crystal & space group & case & theory & remark & result \\
\hline
an adlayer of atomic Si on Si-terminated C49-TiSi2(021) (axes a < c < b) & - & 1.36 nm² cell & optB88-vdW//rev-vdW-DF2 & not checked against measurements & mean energy of formation per adsorbate from SiH$_4$(g) and H$_2$(g) at 0.7 per nm² -0.13 eV; mean energy of formation per adsorbate from SiH$_4$(g) and H$_2$(g) at 3.7 per nm² -0.38 eV; mean energy of formation per adsorbate from SiH$_4$(g) and H$_2$(g) at 13.3 per nm² -0.09 eV; mean energy of formation per adsorbate from SiH$_4$(g) and H$_2$(g) at 15.5 per nm² -0.03 eV \\
free pair of neutral silicon and scandium atoms & - & lowest-energy electronic solution found, vs. two non-interacting atoms & scalar-relativistic MP2 & not checked against measurements & interatomic potential at 0.45 Å 909.0 eV; interatomic potential at 0.5 Å 675.4 eV; interatomic potential at 0.6 Å 403.5 eV; interatomic potential at 0.7 Å 263.1 eV; interatomic potential at 0.8 Å 178.9 eV; interatomic potential at 0.9 Å 118.3 eV \\
monoanion [FeF$_3$(OH)(H$_2$O)$_2$]⁻ in water solution & - & distorted octahedral, sextet & ωB97M-V/SMD//B3LYP-D4 with no outer waters & - & IAO-derived charge on the iron atom 1.93 e; average intrinsic atomic orbital (IAO) charge per F ligand -0.79 e; q$_{IAO}$(OH ligand) -0.69 e; mean IAO charge of the aqua ligands 0.06 e; highest IAO charge on any H atom 0.424 e; spin density condensed to the iron atom 4.32 \\
amorphous Ga-Zn oxide (Ga:Zn = 1:2) & - & Ga atom (neighbours O at 1.83, 1.90 and 1.93 Å; nearest metal Ga at 2.73 Å; 1.97 Å from the defect) with the most spin in its sphere at an O vacancy (charge +1; the missing O was bonded to 1 Ga and 3 Zn; nearest metals Ga at 2.0 Å, Zn at 2.2 Å, Zn at 2.3 Å, Zn at 2.7 Å and Zn at 3.3 Å) & DFT-r2SCAN & a learned potential made the glass; this form is never the stable one in HSE06 & site-projected s spin magnetisation (PAW sphere) 0.116 electrons; atomic p spin population (PAW sphere) 0.101 electrons; d-orbital spin population in the atom's PAW sphere 0.006 electrons \\
monoclinic HfO2 & P21/c & N on O's site next to Y on Hf's site, charge +4, at a 3-fold site of O, C1 symmetry, local vibrational mode: the 2nd highest of 3, mainly a stretch of O-N & PBEsol at r2SCAN's lattice & its lab check passed, but had no case like this & harmonic vibrational frequency 1158 1/cm \\
aqueous cleavage of the Al-O bond of [Al(OH)3-OSi(OH)3]⁻ (a cluster model of a silicate of Al) by acid hydrolysis with H3O⁺ & - & extra explicit H2O: 3, etchant: 1 mol/L, reaction type: hydrolysis & r2SCAN-D4/SMD//B3LYP-D4 & this method missed its lab check; the metal has fewer neighbors than in many solids, so may react far more easily than its film; the metal may hold too few waters; ωB97M-V's barriers on metals are below measured ones; forms with a further bridge, which can be much lower, were left out & free energy of activation ΔG$_{act}$ (25 °C, max. rise from reactants or any prior minimum) 43.9 kJ/mol; log₁₀(k$_{TST}$/s⁻¹) per bond (25 °C, [etchant] = 1 M) 5.1 \\
tetragonal W$_5$Si$_3$ (tungsten silicide) & I4/mcm, no. 140 & O substituting for Si in an off-center position, Si-8h site & r2SCAN + defect scattering theory & not checked against measurements; spin-orbit coupling would change it; another form has nearly the same energy & isotropic average of the dilute-limit defect resistivity per at.% 38.3 μΩ cm per at.%; residual resistivity increase per at.% of defects along [100], dilute limit 39.5 μΩ cm per at.%; c-axis residual resistivity per atomic percent in the dilute limit 36.0 μΩ cm per at.% \\
amorphous SiO$_2$ with a surface OH density of 4.1 nm⁻² & - & band of the symmetric N-C stretch of CH3 bonded to N (mixed with the rock of CH3 bonded to N; 2 modes per cell) at the reacting site before the step O-H* + O-Hf(C5H5)(NMe2)2* → (O)2Hf(C5H5)(NMe2)* + HNMe2 (earlier: HfCp(NMe2)3 binds at O-H and loses NMe2 as HNMe2), simulation cell of 1.5 nm² & r2SCAN+rVV10 & such values missed their lab check in r2SCAN+rVV10; one small patch, and a learned potential made the glass & intensity-weighted average harmonic wavenumber 943 1/cm; harmonic frequency of the deuterated isotopologue (D replacing H) 821 1/cm \\
bare AlN(10-10) & - & surface Al atom (bonded to 3 N, and to O of the adsorbate; level with the adsorbate-free surface's top heavy atom) beside intact adsorbed HCOOH, coverage 1.08 per nm² & HSE06 ΔSCF on r2SCAN+rVV10 geometries & its lab check passed, but had no case like this; its calibration, in a metal, may not carry over; at best metastable, as a reacted form is lower & Al 2p3/2 XPS peak position on a binding-energy scale zeroed at the adsorbate-free surface's vacuum level and calibrated with one measured line 77.97 eV \\
cubic Ge & Fd-3m, no. 227 & perfect dislocation of 60° character, Burgers vector 1/2⟨110⟩, line along ⟨110⟩, glide plane (111), core structure: glide set, with a 5/7 ring and a single period, dipole array with cores 20 Å apart & DFT-r2SCAN & not checked against measurements; the cell has little or no gap, so it may not be converged & most acute bond angle at the dislocation core 79 °; maximum bond angle at the dislocation core 151 ° \\
Y- and Nb-codoped o-HfO$_2$ (Pca2₁), Y at 6.25% and Nb at 6.25% of the cation sublattice & - & (001)-oriented film at -2% biaxial strain, single Hf$_{28}$Y$_2$Nb$_2$O$_{64}$ special quasirandom structure & r2SCAN+rVV10 & - & effective CN of O 3.4; average bond distance of O to its bonded neighbors 2.112 Å \\
initially bare Cu(111), after adding 9.1 Cl per nm² & - & one impact of a neutral 50 eV Ar atom, incident along the normal, aimed at a point 0.1 Å from the middle of the widest gap between the top atoms, on a line that passes 0.09 Å from Cu 0.5 Å below the top and 1.39 Å from Cu 2.5 Å below the top, slab at 0 K & r2SCAN molecular dynamics & not checked against measurements; the pseudopotentials make the closest collision's repulsion too high; collision chains can meet their periodic images in this cell; one trajectory, not a mean & number of the slab's bonds left broken (between the atoms that remain, after relaxing) 10; number of new bonds in the slab (between the atoms that remain, after relaxing) 8 \\